First-principles data

indium zinc oxide (amorphous, 1 In per 1 Zn), Zn atom (bonded to 4 O; 3.02 Å from the defect) at interstitial H (charge -1; as a hydroxyl; nearest metals Zn at 2.5 Å, Zn at 2.6 Å, Zn at 2.7 Å, In at 2.8 Å and Zn at 3.0 Å) by LAK on r²SCAN geometries (remark: such values missed their lab check; a learned potential made the glass; it may ionize in a larger cell; metals trap two of the electrons, and in HSE06 such forms are almost never as stable as charge +1; includes a lasting rearrangement of the glass) => quadrupole coupling C_Q of ⁶⁷Zn 33.4 MHz
P21/m AuAl(010) with one adsorbed H atom per cell, 160 Å² surface cell, cell with β = 92° by PBEsol+SOC + Boltzmann transport (remark: the same calculation in r2SCAN missed its lab check on pure metals; a wider cell would probably scatter more) => diffuseness 1 - p of electron scattering (share of drift momentum lost, 0 if specular) 0.320, added resistivity times thickness per surface of a thick film (averaged over current directions) 6.70 μΩ cm nm, added resistivity times thickness per surface of a thick film (current along [100]) 9.18 μΩ cm nm, added resistivity times thickness per surface of a thick film (current perpendicular to [100]) 4.22 μΩ cm nm, diffuse-scattering cross-section per defect 15.5 Å², rise in resistivity times thickness over the clean surface's, scaled to one defect per nm² 3.24 μΩ cm nm
SiH adlayer on Si-terminated C54-TiSi2(111), 1.36 nm² cell by optB88-vdW//rev-vdW-DF2 (remark: not checked against measurements; the surface itself rearranges; lies above a mixture of thinner and denser layers in rev-vdW-DF2) => mean formation energy per adsorbate (2.2 per nm², against SiH4(g) and H2(g)) -0.19 eV
amorphous In2O3, H atom (neighbours In at 1.76 Å (which has 4 O); nearest O at 2.83 and 2.96 Å) at an O vacancy holding one H (charge -1; as H on metal; the missing O was bonded to 3 In; nearest metals In at 2.1 Å, In at 2.4 Å, In at 2.5 Å, In at 3.2 Å and In at 3.6 Å) by r2SCAN (remark: such values missed their lab check, which had only other elements; a learned potential made the glass; it may ionize in a larger cell; metals trap two of the electrons, and in HSE06 such forms are almost never as stable as charge +1; includes a lasting rearrangement of the glass) => quadrupole coupling C_Q of ²H 0.057 MHz, field-gradient asymmetry η 0.06
gaseous PH2Br⁻, doublet, anion of: bromophosphine by ωB97X-D3(BJ) => Hirshfeld charge on the P atom -0.22 e, Hirshfeld charge on each H atom -0.04 e, Hirshfeld charge on the Br atom -0.69 e, Hirshfeld spin population on the P atom 0.73, Hirshfeld spin population on each H atom 0.02, Hirshfeld spin population on the Br atom 0.22
the reactant complex of the gas-phase protolysis WOF4 + CH3OH → WO(CH3O)F3 + HF, singlet by r²SCAN-D4//ωB97X-D3(BJ) (remark: not checked against measurements) => enthalpy at 298 K relative to the separated reactants -85.2 kJ/mol
surface-hydroxylated m-ZrO2(-111) (4.5 OH_br/nm²), N atom (in C11H24HfN3; bonded to H, 2 C and Hf; donating an H bond to O) of reacted HfCp(NMe2)3 (turned into C11H24HfN3 (with H from the slab, on O)), coverage 0.75 per nm² by PBEsol ΔSCF on r²SCAN+rVV10 geometries (remark: not checked against measurements; other products may be lower) => core-level N 1s binding-energy shift (relative to N bonded to 2 C and Hf in gaseous HfCp(NMe2)3) 0.85 eV
hydroxylated α-Al2O3(0001), with 15.3 bridging OH per nm², band of the bend of OH bonded to two Al and Mo (mixed with the bend of OH bonded to two Al; the 4th highest in wavenumber of 4 such; one mode per cell) at the reacting site after the step O-H* + MoOCl4 → O-MoOCl3* + HCl, 1.4 nm² cell by PBEsol (remark: not checked against measurements; the product may have lower forms; less sure, as it couples to atoms that were held) => infrared intensity (per cell, field normal to the surface) 14 km/mol
Y-doped wurtzite GaN with Y on 33.3% of cation sites, (0001) film at +3% biaxial strain, one quasi-random Ga32Y16N48 cell, uniform polarization reversal through the layered hexagonal structure by PBEsol (remark: not checked against measurements) => switching barrier 199.1 meV per formula unit, energy of the reversed state relative to the start, with the dopants left in place -0.2 meV per formula unit
otherwise H-covered Si(110), band of the Si-H stretch of SiH bonded to three Si (2 modes per cell) at the reacting site before the step SiH3* → SiH* + H2(g) (at two bonded surface atoms (Si-SiH3 and Si-H)), 1.3 nm² cell by rev-vdW-DF2 (remark: not checked against measurements) => infrared intensity (per cell, field normal to the surface) 15 km/mol
anatase TiO2 with 1 Sn for Ti in 8 formula units, (101) film at 0% biaxial strain, space group P-42m, the ideal anatase cell's axes, single domain at 0 K and fixed strain by PBEsol (remark: the same calculation in r2SCAN+rVV10 missed its lab check) => permittivity between fields of ±1 MV/cm (normal to the film) 55.8, polarization induced by 1 MV/cm (normal to the film, in the stiffer sense) 4.79 μC/cm², energy density stored at 1 MV/cm (normal to the film, in the stiffer sense) 2.36 J/cm³
an adlayer of Cp on Al/Rh-terminated RhAl(110), 1.01 nm² cell by optB88-vdW//rev-vdW-DF2 (remark: not checked against measurements) => mean formation energy per adsorbate (1.0 per nm², against CH4(g) and H2(g)) 4.94 eV, mean formation energy per adsorbate (2.0 per nm², against CH4(g) and H2(g)) 4.94 eV, mean formation energy per adsorbate (3.0 per nm², against CH4(g) and H2(g)) 5.04 eV, mean formation energy per adsorbate (4.0 per nm², against CH4(g) and H2(g)) 5.23 eV
loss of one H atom from adsorbed CH3N(C)CHCN(CH)CH3 to the Co(0001) surface, leaving CH3N(C)CHCN(C)CH3* and H* by r²SCAN+rVV10//rev-vdW-DF2 (remark: not checked against measurements) => reaction energy (each species adsorbed separately) -0.18 eV
fcc copper, vacancy-assisted diffusion of substitutional In on Cu sites, path: the lowest for long-range travel by PBEsol => migration barrier 0.87 eV
iridium in Fm-3m, type-B ledge (close-packed, with a triangular microfacet as its riser) on the (111)-oriented surface, unreconstructed, one layer high, from the vicinal (331) surface with terraces 5.5 Å wide by LDA on rescaled PBEsol geometries (remark: such dipoles came out smaller than the few measured ones) => step dipole moment per period (positive if it lowers the work function) 0.178 D
the gas-phase dissociative ionization e⁻ + ZrCl3(OSiH3) → ZrCl2(OSiH3)⁺ + Cl + 2 e⁻ by CCSD(T)//ωB97X-D3(BJ) (remark: not checked against measurements) => thermochemical threshold energy at 0 K 12.30 eV
Ti vacancy in a stack of monoclinic ZrO2(010) between TiN(001) electrodes with 5.5 more O per nm², 4.3 Å inside the electrode from interface 1, at a site bonded to 6 N, 9.2×10¹³ per cm² by PBEsol (remark: one site in one model; only its sign was checked against measurements) => shift of the electron barrier (positive if the effective work function rises) 0.02 eV
initially bare bixbyite-type Y2O3(111) after O → 2 Cl exchange at 1.5 O sites per nm², removal of one surface atom as YCl3(g), 1.94 nm² cell by rev-vdW-DF2//r²SCAN+rVV10 (remark: not checked against measurements; an upper bound) => removal energy (at the easiest site found, with any ligands taken from the surface) 7.97 eV
the reaction Me-amd* + HCOOH* → HMe-amd* + HCOO* on Ru(10-15), HMe-amd: N,N'-dimethylacetamidine, Me-amd: N,N'-dimethylacetamidinate by rev-vdW-DF2 (remark: this method missed its lab check) => activation barrier from the separately adsorbed reactants 0.68 eV
second transition state in the aqueous oxidation of the Ge-H bond of GeH(GeH3)F-H (a cluster model of germanium) by peracetic acid, 3 further explicit waters, etchant at 1 mol/L, multistep oxidation; at this point: Ge-O forms, H-O forms, Ge-H breaks and O-O breaks by ωB97M-V/SMD//B3LYP-D4 (remark: probably too high, as this functional overestimates saddles with a long O-O bond) => Ge-H Wiberg bond order (bond to the leaving group) 0.65, intrinsic atomic orbital charge on the central Ge 0.77 e, intrinsic atomic orbital charge on the leaving H 0.00 e, Ge-O Wiberg bond order (forming bond) 0.10
otherwise H-covered 4H-SiC(11-20), reaction CH3* → CH2* + H* (decomposition of an adsorbed fragment; the group's H moves to a surface C atom that is bonded to its site) at two bonded surface atoms (Si-CH3 and bare C), 1.07 nm² cell by r²SCAN+rVV10 => zero-point correction to the activation barrier -0.16 eV, zero-point correction to the reaction energy -0.06 eV
gaseous SiH2BrI, name: bromoiodosilane by ωB97X-D3(BJ) => H-Si-I angle 109 degrees
H3O⁺-assisted hydrolytic B–F bond scission in aqueous [BF3–F]⁻, 3 further explicit waters, etchant at 1 mol/L, direct path with no adduct by DLPNO-CCSD(T)/CBS//B3LYP-D4 plus ωB97M-V/SMD solvation (remark: this method missed its lab check) => Gibbs energy barrier at 25 °C (largest rise from the reactants or any minimum reached first) 117.6 kJ/mol, log10 of the Eyring rate per bond in s⁻¹ (25 °C, 1 mol/L of etchant) -7.8
Al(CH3)3Cl* + Ta(CH3)3Cl* -> Ta(CH3)4Cl* + Al(CH3)2Cl* on Al-terminated Al3Ta (110) by harmonic transition-state theory on r²SCAN+rVV10//rev-vdW-DF2 (remark: the same calculation in rev-vdW-DF2 missed its lab check on barriers; only an estimate, as no saddle converged) => log10 of the forward rate constant in s⁻¹ (200 °C, per site at unit coverages) -4.3, log10 of the forward rate constant in s⁻¹ (300 °C, per site at unit coverages) -1.6, log10 of the forward rate constant in s⁻¹ (400 °C, per site at unit coverages) 0.3, log10 of the backward rate constant in s⁻¹ (300 °C, per site at unit coverages) 2.2